Calculated properties

At the DFT (r2SCAN) level, VSnS4 (P3m1) (no spin) (remark: doubtful: it includes the strain energy of another functional's geometry) shows an energy relative to the solution obtained from ferromagnetic initial spins of 288.6 meV per V atom.

At the DFT-LDA level, HfNbV<sub>2</sub>O<sub>8</sub> (C2/m) (non-spin-polarized) shows an energy relative to the solution obtained from ferromagnetic initial spins of 209.2 meV per V atom.

At the rSCAN level, HfO$_{6}$V$_{2}$ (C222) (spins antiparallel between neighbouring (110) planes) (remark: doubtful: it includes the strain energy of another functional's geometry) shows an energy relative to the solution obtained from ferromagnetic initial spins of 139.9 meV per V atom.

At the DFT (PBE) level, CrVO4-type PVO4 (Cmcm) (no spin) (remark: doubtful: it includes the strain energy of another functional's geometry) shows an energy relative to the solution obtained from ferromagnetic initial spins of 705.1 meV per V atom.

According to LAK, Mg2VO4 (Fd-3m) (no spin) (remark: doubtful: it includes the strain energy of another functional's geometry) has an energy relative to the solution obtained from ferromagnetic initial spins of 489.7 meV per V atom.

According to PBE+rVV10L, NbO$_{4}$V (I$\bar{4}$m2) (spin polarisation off) (remark: doubtful: it includes the strain energy of another functional's geometry) has an energy relative to the solution obtained from ferromagnetic initial spins of 341.4 meV per V atom.

According to RPBE, C$_{2}$SrV$_{2}$ (P4mm) (spin polarisation off) (remark: doubtful: it includes the strain energy of another functional's geometry) has an energy relative to the solution obtained from ferromagnetic initial spins of 4.92 meV per V atom.

According to DFT-LDA, rutile VO2 (P42/mnm) (spins alternating (001) planes) (remark: doubtful: it includes the strain energy of another functional's geometry) has an energy relative to the solution obtained from ferromagnetic initial spins of 21.05 meV per V atom.

At the DFT (PBEsol) level, O$_{4}$VW (Cmmm) (spin polarisation off) (remark: doubtful: it includes the strain energy of another functional's geometry) shows an energy relative to the solution obtained from ferromagnetic initial spins of -11.24 meV per V atom.

At the optB86b-vdW level, calcite-type vanadium borate (spin polarisation off) (remark: doubtful: it includes the strain energy of another functional's geometry) shows an energy relative to the solution obtained from ferromagnetic initial spins of 719.5 meV per V atom.

According to LAK, Li2VSe2 (P-4m2) (spins alternating (001) planes) (remark: doubtful: it includes the strain energy of another functional's geometry) has an energy relative to the solution obtained from ferromagnetic initial spins of -6.71 meV per V atom.

According to DFT (PBE), HfVN2 (P4/mmm) (no spin) (remark: doubtful: it includes the strain energy of another functional's geometry) has an energy relative to the solution obtained from ferromagnetic initial spins of 47.04 meV per V atom.

At the PBE+U level, HfO$_{4}$V (P2$_{1}$) (spin polarisation off) (remark: doubtful: it includes the strain energy of another functional's geometry) shows an energy relative to the solution obtained from ferromagnetic initial spins of 1005 meV per V atom.

According to SCAN, HfVS4 (C2/m) (no spin) (remark: doubtful: it includes the strain energy of another functional's geometry) has an energy relative to the solution obtained from ferromagnetic initial spins of 271.3 meV per V atom.

According to DFT (PBE), cubic PbVO3 (Pm-3m) (spins alternating (110) planes) (remark: doubtful) has an energy relative to the solution obtained from ferromagnetic initial spins of 0.36 meV per V atom.